DFT results

At the TM level, W3Ge4 (I4/mmm) shows a heat of formation of -0.1 eV/atom.
According to PET-OMAD-S (machine-learned potential), AlGaAsSb (R3m) has a compression modulus of 54 GPa.
At the r²SCAN level, Na2Ca2PAs (P4mm) shows a computed band-gap energy of 1.7 eV.
At the rev-vdW-DF2 level, CSe2 (Pa-3) (remark: without LO-TO splitting) shows a highest Γ-point phonon frequency of 1239 cm⁻¹.
At the optB88-vdW level, Cu2SiSe3 (Imm2) shows a N(E) within ~0.2 eV of EF of 0.125 states/eV per atom.
At the MACE-MPA-0 (machine-learned potential) level, Ti2AuC (R-3m) shows an average volume per atom of 14 Å^3/atom.
At the r²SCAN level, Hf3GeO8 (I-42m) shows an average volume per atom of 11 Å^3/atom.
At the PET-OMat-S (machine-learned potential) level, NbV3Fe4Sb4 (P-43m) shows a heat of formation of -0.2 eV/atom.
According to HSE06, Sc2TiO (Cmmm) has a computed band-gap energy of 0.0 eV.
At the r²SCAN level, Ta6VCr2Co3 (Immm) (remark: doubtful) shows a N(E) within ~0.4 eV of EF of 0.650 states/eV per atom, a spin polarization near EF of 46.32 % and a largest local spin magnetic moment μ_spin of 1.365 μ_B.
According to PBEsol, BaSrAlTaO6 (F-43m) has a computed band-gap energy of 3.6 eV.
At the r²SCAN level, BaNb2O6 (C2/m) shows a mean high-frequency relative permittivity of 3.891 and a direction-averaged n(0) of 1.972.
At the HSE06 level, Ga4SnSb2Te (I-42m) shows an average volume per atom of 30 Å^3/atom.
According to r²SCAN, Ga7P4As3 (R3m) has a unit-cell parameter a of 3.919 Å, a cell parameter along the c axis of 67.21 Å, a D_calc of 4.662 g cm⁻³ and a nearest-neighbor distance averaged over all atoms of 2.379 Å.
At the r²SCAN level, AlB2N3 (I-4m2) (at p = 3 GPa) shows an average volume per atom of 7 Å^3/atom.
According to SevenNet-0 (machine-learned potential), Ag2BiAsO6 (C2) has a heat of formation of -0.7 eV/atom.
At the PET-OMat-S (machine-learned potential) level, CuPt2Zn (I-4m2) shows a frequency of the lowest Γ-point optical mode (negative values denote imaginary frequencies) of 96.58 cm⁻¹.
According to r²SCAN, PbZn3Se2Te2 (Cm) has an average volume per atom of 28 Å^3/atom.
According to PBEsol, TaRuCoCu (F-43m) has a frequency of the lowest Γ-point optical mode (negative values denote imaginary frequencies) of 167.3 cm⁻¹.
At the optB88-vdW level, Hf2AgCu (P4/mmm) shows a N(E) within ~0.2 eV of EF of 1.082 states/eV per atom and a Fermi velocity averaged over the Fermi surface of 3.999 10⁵ m/s.
At the HSE06 level, SnGe9Si2 (P3m1) (remark: doubtful: it includes the strain energy of another functional's geometry) shows a heat of formation of 0.1 eV/atom.
At the r²SCAN level, LiTaPtHg (F-43m) shows a D_calc of 15.16 g cm⁻³, a nearest-neighbor distance averaged over all atoms of 2.749 Å, a unit-cell parameter a of 6.347 Å and an average Hg-site bond length (8 nearest neighbors) of 2.749 Å.
At the PBEsol+DMFT level, Na2MnSnI6 (R3) shows a largest persistent d-electron local moment in the paramagnet of 4.872 μ_B and a largest equal-time local magnetic moment of any d shell of 4.886 μ_B.
At the HISS level, Al2GeS (I-42d) shows an average volume per atom of 22 Å^3/atom.
According to PBEsol, Ag2SiSe3 (Imm2) has a compression modulus of 55 GPa.
At the r²SCAN level, GaAl2P2As (I-4m2) (under uniaxial strain of +4.5% in the [110] direction) shows a unit-cell parameter a of 3.977 Å, a cell parameter along the c axis of 16.37 Å, a D_calc of 3.347 g cm⁻³, a nearest-neighbor distance averaged over all atoms of 2.401 Å, a shortest center-to-vertex distance in the P coordination polyhedron of 2.390 Å and a longest P–neighbour distance in the first coordination sphere of 2.397 Å.
According to PET-OMat-S+D3(BJ) (machine-learned potential), Cd4Zn3S5Te2 (R3m) has a single-crystal elastic constant C44 of 13.54 GPa, a ν_VRH of 0.361, a speed of sound (longitudinal, polycrystalline) of 3.888 km/s, a polycrystalline shear wave velocity of 1.815 km/s and an elastic-constant Debye temperature TD of 208.1 K.
According to PBEsol, HfZrN2O (I4mm) (remark: doubtful) has an electron band mass of 0.32 m₀.
According to PBEsol, InAlWO6 (P-31c) (biaxially strained by +2% in the (0001) plane) has an E_strained − E_unstrained of 9.813 meV per atom and a ⟨σ∥⟩ (tension positive) of 7.041 GPa.
At the r²SCAN level, Ta2AsP (Imm2) (remark: doubtful) shows an electron-phonon resistivity at 300 K of 23 micro-ohm cm.
At the PBEsol+SOC level, MnAu2 (Immm) shows a total magnetic moment per atom of 1.3 Bohr magnetons per atom. As measured, MnAu2 (tetragonal, I4/mmm) has a saturation moment per atom of 1.13 μB (in a saturating field, field-induced ferromagnetic state, fields up to 300 kOe, pulsed-field magnetization).
According to SevenNet-0 (machine-learned potential), Ge2Sn5Si (Cmm2) (+1.5% biaxial strain in the (001) plane) has a frequency of the lowest Γ-point optical mode (negative values denote imaginary frequencies) of 33.12 cm⁻¹.